formula & symmetry & system & theory & remark & result \\
\hline
Mg4Se3Te & Cm & -1% uniaxial strain along [010] & r2SCAN & - & ΔE vs. the undeformed cell 0.404 meV per atom; applied uniaxial stress (σ > 0 for tension) -0.464 GPa \\
rhombohedral Bi2Se3 & R-3m & +2.4% uniaxial strain along [11-20], other dimensions held & LDA & - & ΔE vs. the undeformed cell 4.559 meV per atom; applied uniaxial stress (σ > 0 for tension) 2.184 GPa \\
TaPd$_{2}$ & Cmcm & -0.8% (001) biaxial strain & r2SCAN-L & doubtful & ΔE vs. the undeformed cell 2.985 meV per atom; half-trace of the in-plane stress tensor (compression negative) -3.640 GPa \\
ScSbO4 & Cmmm & -2% biaxial strain in the (010) plane & WC & - & ΔE vs. the undeformed cell 18.05 meV per atom; half-trace of the in-plane stress tensor (compression negative) -12.50 GPa \\
NaLiCdO$_{2}$ & C2/m & +1.5% (001) biaxial strain & r2SCAN+D3(BJ) & - & ΔE vs. the undeformed cell 2.298 meV per atom; half-trace of the in-plane stress tensor (compression negative) 1.920 GPa \\
β-BaHfP$_{2}$O$_{8}$ & - & -1.5% (0001) biaxial strain & r2SCAN & - & ΔE vs. the undeformed cell 5.052 meV per atom; half-trace of the in-plane stress tensor (compression negative) -3.636 GPa \\
SrCaN$_{4}$ & C2 & -1% strain applied along the [010] axis & MACE-MPA-0 (machine-learned potential) & - & ΔE vs. the undeformed cell 0.220 meV per atom; applied uniaxial stress (σ > 0 for tension) -0.468 GPa \\
gamma′-trinickel aluminide & - & +2% strain along the [001] axis, no transverse cell relaxation & PET-OMat-S (machine-learned potential) & - & ΔE vs. the undeformed cell 3.239 meV per atom; applied uniaxial stress (σ > 0 for tension) 4.574 GPa \\
AgIn$_{2}$PSe$_{2}$ & I$\bar{4}$m2 & +1% (001) biaxial strain & LDA & - & ΔE vs. the undeformed cell 0.909 meV per atom; half-trace of the in-plane stress tensor (compression negative) 0.552 GPa \\
K2NiF4-type strontium orthotitanate & - & +4.5% [100]/[001] shear strain & r2SCAN & - & ΔE vs. the undeformed cell 6.246 meV per atom; τ$_{shear}$ 3.264 GPa \\
Be$_{2}$SSe & P$\bar{4}$m2 & +0.8% strain applied along the [110] axis & PBEsol & - & ΔE vs. the undeformed cell 0.288 meV per atom; applied uniaxial stress (σ > 0 for tension) 0.893 GPa \\
CdZn$_{4}$SeTe$_{4}$ & R3m & (10$\bar{1}$0) in-plane biaxial strain of +2.4%, no out-of-plane cell relaxation & PET-MAD-S 1.6 (machine-learned potential) & - & ΔE vs. the undeformed cell 10.76 meV per atom; half-trace of the in-plane stress tensor (compression negative) 2.391 GPa \\
In$_{3}$GaN$_{2}$As$_{2}$ & Cm & +1% (010) biaxial strain & PET-MAD-S 1.6+D3(BJ) (machine-learned potential) & - & ΔE vs. the undeformed cell 2.187 meV per atom; half-trace of the in-plane stress tensor (compression negative) 1.738 GPa \\
Al5C3N & P63mc & +1% uniaxial strain along [11-20], other dimensions held & vdW-DF3-opt2 & - & ΔE vs. the undeformed cell 1.102 meV per atom; applied uniaxial stress (σ > 0 for tension) 3.189 GPa \\
AgIr$_{7}$ & P4/mmm & (110) in-plane biaxial strain of -1.5%, no out-of-plane cell relaxation & PET-OMat-S (machine-learned potential) & - & ΔE vs. the undeformed cell 13.10 meV per atom; half-trace of the in-plane stress tensor (compression negative) -9.852 GPa \\
MgZn$_{3}$Te$_{4}$ & P$\bar{4}$3m & -1.5% (110) biaxial strain & r2SCAN & - & ΔE vs. the undeformed cell 3.595 meV per atom; half-trace of the in-plane stress tensor (compression negative) -1.294 GPa \\